First-principles data

HSE06 run on missing O atom with 2 Y in place of 2 of its Hf neighbours near the interface of monoclinic HfO₂(001) on amorphous SiO₂, d = 0.2 Å from interface 1 into m-HfO₂ (remark: one site in one model) finished: total spin moment in charge state -1 = 1 μB, largest atomic Hirshfeld spin population, on Si, charge state -1 = 0.54 μB
LDA run on bilayer of PtSSe (Se-Pt-S from the bottom) on PtSSe (S-Pt-Se from the bottom) in AbC AcB stacking, stacking listed bottom to top, anions in uppercase (remark: not checked against measurements) finished: E_VBM − E_vac (top side) = -5.962 eV, conduction band minimum relative to the top vacuum level = -5.152 eV
r2SCAN+rVV10 run on β-Si₃N₄(0001) terminated by 6.0 OH and 6.0 NH per nm², after substitution of 6.0 OH per nm² by Br, A = 1.50 nm² per surface cell (remark: from a provisional projection; the starting surface has a lower form) finished: mean ICOHP per Br–Si bond, added Br with 1 Si neighbours = -6.61 eV, mean ICOBI per Br–Si bond, added Br with 1 Si neighbours = 0.87
HSE06 run on α-quartz silica, complex of Si-site Zr and O-site S, charge +3, spin 1/2, about C1 symmetry, nucleus: Zr with 6 O at 1.88 to 2.63 Å, part of the defect, 3.82 Å from the atom with the most spin (remark: the isotropic part is numerically unsure by about 3 MHz; the isotropic part lacks core polarization) finished: zirconium-91 principal hyperfine coupling (smallest in magnitude) = 0.23 MHz, intermediate-magnitude principal value of the ⁹¹Zr hyperfine tensor = 0.82 MHz, ⁹¹Zr principal hyperfine coupling constant of largest magnitude = 1.25 MHz
harmonic transition-state theory on RPBE//rev-vdW-DF2 run on the reaction RhCl(CO)2* → Rh(CO)2* + Cl* on Rh(111) precovered with 15.9 Zn per nm², 1.01 nm² cell (remark: may be too fast, as any rise to the separated fragments isn't counted) finished: reactive sticking coefficient at 300 °C (log10) = 0.0
PBEsol ΔSCF on r2SCAN+rVV10 geometries run on clean Mo(110), surface Mo atom (bonded to H and 10 Mo; level with the adsorbate-free surface's top heavy atom) beside reacted W(NtBu)2(NMe2)2 (split into C10H24N3W (on Mo) and C2H6N (on Mo)), θ = 0.65 nm⁻² (remark: its lab check passed, but had no case like this; other products may be lower) finished: Mo 3d5/2 core-level binding energy (CLBE, Fermi-level reference, aligned to one measured peak) = 227.70 eV, Mo 3d5/2 core-level shift with respect to the substrate line = -0.19 eV
rev-vdW-DF2 + harmonic transition-state theory run on O out-diffusion at the Co/Si-terminated CoSi₂(110) surface, 9.9 at./nm² of adsorbed O (8 per simulation cell), weakest-bound atom migrating from the deeper (2.15–4.3 Å) to the shallower (≤ 2.15 Å) subsurface region, most stable site in each, others as surface spectators (remark: not checked against measurements) finished: base-10 logarithm of the rate constant in s⁻¹ at 200 °C = 6.5, base-10 logarithm of the rate constant in s⁻¹ at 300 °C = 7.7, base-10 logarithm of the rate constant in s⁻¹ at 400 °C = 8.4
DD-r2SCAN run on monoclinic gallium oxide, complex of an O monovacancy and O-site N, O sites with 4 Ga ligands, mean bond length 2.01 Å, and 3 Ga ligands, mean bond length 1.87 Å, net spin moment 1 μB when the charge is 0 and 0 μB when it is -1, metastable geometry at charge 0 (remark: one charge is never the lowest (negative U); such barriers missed their lab check, and real ones can be far lower) finished: classical electron trapping barrier from configuration-coordinate potential energy curves, defect charge 0 before capture = 0.17 eV, Marcus activation energy for electron capture by the defect in charge state 0 = 0.19 eV
r2SCAN run on titanium silicon carbide (space group P6₃/mmc), O bound to the C vacancy, oxygen with 6 Ti in its first coordination shell finished: ħω_min of the three O normal modes (frozen host) = 52 meV, energy quantum of the second-highest of the three localised oxygen vibrations with the host held fixed = 56 meV, highest vibrational mode energy ħω of O (host atoms fixed) = 56 meV
BEEF-vdW on rescaled rev-vdW-DF2 geometries run on atomic S on the Mo/Si-terminated tetragonal MoSi2(110) surface, 1.9 × 10¹⁴ S atoms/cm², lowest-energy position (remark: the same calculation in rev-vdW-DF2 missed its lab check on pure metals) finished: binding energy of S on the surface with respect to gaseous H₂S − H₂ (negative when exothermic) = -2.00 eV
r2SCAN+rVV10 run on dicobalt hexacarbonyl tert-butylacetylene adsorbed on fluorinated bixbyite Y2O3(111), with 3.1 bridging F per nm², 0.52 intact molecules per nm² (remark: a bond of the surface opens) finished: Bader net charge on the adsorbed molecule or its fragments = -0.43 e, shift in the local vacuum level above the surface upon adsorption = 0.75 eV
r2SCAN run on Ti atom dissolved interstitially in amorphous HfSiO₄, +2 charge state, Fermi level at the middle of the gap, averaged over supercells using the most stable site in each (remark: not checked against measurements; a learned potential made the glass) finished: dissolution energy relative to bulk Ti = -1.69 eV, solution energy referenced to the isolated Ti atom = -6.33 eV